| Crystal | Case | Functional | Remark | Result |
|---|---|---|---|---|
| Ge on Si's site near the interface of amorphous SiO2 on amorphous InGaZnO4 | 2.4 Å into the amorphous SiO2 from interface 2, at a site bonded to 4 O, Fermi level at the VBM of amorphous InGaZnO4, against Ge and Si | DFT-HSE06 | one site in one model; not checked against measurements | formation energy of the defect with charge q = 0 3.67 eV |
| clean monoclinic HfO<sub>2</sub>(-111) surface | N atom (in C4H10N; bonded to 2 C, and to Hf of the surface) of the adsorbed product of the step SiH2(NEt2)2 → SiH2(NEt2)* + NEt2*, at a coverage of 0.76/nm² | r²SCAN ΔSCF on r²SCAN+rVV10 geometries | not checked against measurements; the product may have lower forms | N 1s XPS binding-energy shift relative to N bonded to 2 C and Si in gaseous bis(diethylamino)silane (BDEAS) -1.63 eV; initial-state part of the N 1s shift (relative to N bonded to 2 C and Si in gaseous SiH2(NEt2)2) -0.13 eV; final-state (screening) part of the N 1s shift (relative to N bonded to 2 C and Si in gaseous SiH2(NEt2)2) -1.50 eV |